| crystal | symmetry | system | functional | remark | result |
|---|---|---|---|---|---|
| 4H-SiC | P63mc | Cl on C's site, on the hexagonal site of C, net spin 1 μB at charge +2 and 0 μB at charge +1 | HSE06 | the spin is unsure; such energies were too low in their lab check | vertical emission energy for radiative capture of an electron by the defect in charge state +2 0.64 eV; E_abs for electron photoemission to the conduction band from q = +1 (vertical) 1.38 eV; vertical luminescence energy for valence-band hole capture, initial defect charge +1 1.76 eV; vertical photoionization energy for hole emission from charge state +2 2.50 eV |
| Si dangling bond (backed by three O) with added S near the interface of SiO2 on Si(001) | - | in the amorphous SiO2, 3.1 Å away from interface 1 | HSE06 | one site in one model | total spin magnetic moment (q = -1) 0.00 Bohr magnetons; S–Si bond length, the shortest bond of the S atom, in charge state -1 2.001 angstrom; net atomic charge on the S atom from IAO population analysis, charge state -1 -0.72 e |
| reaction Ni(CH3N(CH3)CH2C(CH3)O)* → Ni* + CH3N(CH3)CH2C(CH3)O* on Ni-terminated δ-Ni2Si(100) (axes b < a < c) | - | - | harmonic transition-state theory on rev-vdW-DF2 | this method missed its lab check on barriers; no saddle, as the path falls straight to the products | base-10 logarithm of the forward reaction rate constant in s⁻¹ at 200 °C 8.3; base-10 logarithm of the forward reaction rate constant in s⁻¹ at 300 °C 9.1; base-10 logarithm of the forward reaction rate constant in s⁻¹ at 400 °C 9.6; common logarithm of the rate constant of the back reaction in s⁻¹ per site, at 300 °C and unit coverages 10.0 |
| monoclinic (P21/c) Hf0.5Zr0.5O2 with N on 6.25% of the anion sites and compensating vacancies on 3.12% of the O sites | - | stress-free, one quasi-random Hf16Zr16O58N4 cell | r2SCAN | not checked against measurements | average high-frequency dielectric constant ε∞ 4.83 |
| cyclo[CH(SiI2)CHCHCHCH](ads) → cyclo[CH(SiI)CHCHCHCH](ads) + I(ads) on the mixed Ru/Si-terminated (110) surface of CsCl-structured RuSi | - | - | rev-vdW-DF2 | this method missed its lab check | activation energy from the adsorbed reactant 0.20 eV |
| protonolysis reaction HfCl4(g) + CH3OH(g) → Hf(CH3O)Cl3(g) + HCl(g) | - | - | transition-state theory with Eckart tunneling on PBE0-D3(BJ)//ωB97X-D3(BJ) | the same calculation in ωB97M-V missed its lab check on rates | log10 k_HPL at 100 °C (k in cm³/molecule/s) -13.7; log10 k_HPL at 200 °C (k in cm³/molecule/s) -13.7; log10 k_HPL at 300 °C (k in cm³/molecule/s) -13.7; log10 k_HPL at 400 °C (k in cm³/molecule/s) -13.6 |
| clean Ge(001)-(2×1) | - | neutral As atom on Ge's site, 1.28 nm² surface cell | rev-vdW-DF2//r2SCAN+rVV10 | r2SCAN+rVV10 missed its lab check | layer-9-to-top-layer segregation energy, negative values favour segregation -0.76 eV; segregation energy to the 2nd atomic layer from the 9th (negative = energetically favored) -0.46 eV; E_seg, 9th → 3rd layer, between dimer rows (negative if favorable) -0.16 eV; segregation energy from layer 9 to layer 3 (beneath a dimer row), negative if favorable -0.42 eV; energy of the atom in the fourth layer between the dimer rows relative to the ninth layer -0.17 eV; energy change on moving the atom from the ninth to the fourth layer, beneath a dimer row -0.35 eV |
| the aqueous oxidation of the Si-Si bond of Si(OH)3-SiH3 (a cluster model of silicon) by H2O2 with F⁻ | - | 3 further explicit waters, etchant at 1 mol/L, its parts already together, multistep oxidation | LC-ωPBE-D3(BJ)/SMD//B3LYP-D4 | this method missed its lab check | Gibbs free energy of the reactant complex relative to the separated reactants at 25 °C 6.4 kJ/mol; Gibbs free energy of the first transition state (Si-O bond formation and 2 H transfers) relative to the separated reactants at 25 °C 63.1 kJ/mol; free energy of the adduct intermediate relative to the isolated reactants at 25 °C 58.0 kJ/mol; ΔG(25 °C) for separated reactants → TS2 (Si–Si and O–O cleavage with Si–O formation and H transfer) 103.8 kJ/mol; Gibbs energy ΔG of the post-reactive complex relative to the reactants at infinite separation (25 °C) -530.2 kJ/mol |